Crystal & Symmetry & Theory & Average interlayer spacing [angstrom] \\
\hline
monoclinic CuSe$_{2}$Cl & P2$_{1}$/c & r²SCAN+D3(BJ) & 5.047 \\
monoclinic MoWS$_{2}$Se$_{2}$ & C2/m & HSE06+D3 & 6.519 \\
Hf4PtS10 & C2/m & r²SCAN+D3(BJ) & 5.881 \\
Hf2TiTe6 & C2/m & r²SCAN+D3(BJ) & 6.936 \\
monoclinic ordered Sn$_{0.5}$Ge$_{0.5}$Se$_{2}$ & C2/c & HSE06+D3 & 6.307 \\
monoclinic MoVSe$_{4}$ (molybdenum vanadium selenide) & Pm & r²SCAN+D3(BJ) & 6.273 \\
In8TeS2Se5 & Pm & HSE06+D3 & 8.605 \\
ZrSeTe & Cm & r²SCAN+D3(BJ) & 6.542 \\
monoclinic ThSe$_{2}$Cl$_{2}$ & C2/m & r²SCAN+D3(BJ) & 6.385 \\
WMoSSe3 & P21/m & r²SCAN+D3(BJ) & 6.460 \\
monoclinic MgSn$_{4}$ZnO$_{6}$ (magnesium tin zinc oxide) & Cm & HSE06+D3 & 4.805 \\
monoclinic TaPdTe$_{2}$ (tantalum palladium telluride) & P2$_{1}$/c & r²SCAN+D3(BJ) & 7.339 \\